{"compound": "Au4Br3IS4", "space_group": "P1", "method": "rVV10", "V/N [Å³ per atom]": 26.6}
{"compound": "MgMn3STe3", "space_group": "C2", "method": "DFT (r2SCAN)", "electron effective mass [mₑ]": 0.87}
{"compound": "AgPdSc", "space_group": "P63/mmc", "method": "SevenNet-0 (machine-learned potential)", "formation enthalpy [eV per atom]": -0.65}
{"compound": "Zr2HgN", "space_group": "Cmcm", "method": "rev-vdW-DF2", "computed band gap [eV]": 0.00}